DFT results

DFT-r2SCAN predicts that a Zn atom (bonded to 4 O; 3.96 Å from the defect) at an O vacancy holding one H (charge +1; as H on metal; the missing O was bonded to 2 In and 1 Zn; nearest metals In at 1.7 Å, In at 2.4 Å, Ga at 3.1 Å, Zn at 3.3 Å and In at 3.6 Å) in amorphous InGaZnO4 of low density (4.75 g/cm³) (remark: such values missed their lab check; a learned potential made the glass) has a C_Q (e²qQ/h) of ⁶⁷Zn of 33.1 MHz and an asymmetry η_Q of the quadrupole coupling tensor of 0.38.